First-principles data

[DFT-r2SCAN] MoNbTa2S8 (space group Pmm2), point defect Br_S (next to 2 Mo and 1 Ta), sublattice concentration 1/16: density of states N(E) averaged over approximately EF ± 0.4 eV = 0.421 states/eV per atom